At the HISS level, fluorine substituting for carbon in 4H-silicon carbide [P63mc] (k configuration on the C sublattice, M(q = +2) = 1 μ_B, M(q = +1) = 0 μ_B) (remark: one charge is never the lowest (negative U); other motions may carry the capture; such barriers missed their lab check, and real ones can be far lower) shows a Marcus-theory energy barrier to electron capture, initial charge +2 of 0.46 eV.

At the r2SCAN level, interstitial Sc in diamond cubic Si [Fd-3m] (net spin 2 μB at charge +1 and 3 μB at charge 0) (remark: the spin is unsure; such barriers missed their lab check, and real ones can be far lower) shows a Marcus-theory energy barrier to electron capture, initial charge +1 of 0.10 eV and a non-radiative hole-capture barrier by Marcus theory, starting from charge state 0 of 1.69 eV.

At the r2SCAN level, Ge on Si's site next to a vacancy of N in β-Si3N4 [P63/m] (on the N site with 3 Si neighbours at a mean 1.73 Å, net spin 0 μB at charge +3 and 1 μB at charge +2) (remark: one charge is never the lowest (negative U); one vibration describes it poorly; one charge would lose its carrier to a band; from an extrapolated curve; such barriers missed their lab check, and real ones can be far lower) shows a Marcus-theory energy barrier to electron capture, initial charge +3 of 1.57 eV and a non-radiative hole-capture barrier by Marcus theory, starting from charge state +2 of 0.54 eV.

At the HSE06 level, sulfur substituting for oxygen in monoclinic hafnium oxide (O site type: 3 × Hf at mean 2.08 Å, spin polarization 0 μB at q = +6 and 1 μB at q = +5, metastable minimum used for q = +6) (remark: it has rearranged away from the named sites; the same atoms are lower as another defect; one charge is never the lowest (negative U); an unsure charge correction; other motions may carry the capture; one vibration describes it poorly; such barriers missed their lab check, and real ones can be far lower) shows a Marcus-theory energy barrier to electron capture, initial charge +6 of 0.52 eV.

According to DD-r2SCAN, the vacancy–tin complex (v(O)–Sn(Si)) in alpha-quartz silica [P3221] (spin state with total moment 0 μB for defect charge +2 and 1 μB for defect charge +1) (remark: it has rearranged away from the named sites; one charge is never the lowest (negative U); an unsure charge correction; other motions may carry the capture; the carrier changes its orbital on the way; one vibration describes it poorly; such barriers missed their lab check, and real ones can be far lower) has a Marcus-theory energy barrier to electron capture, initial charge +2 of 1.60 eV.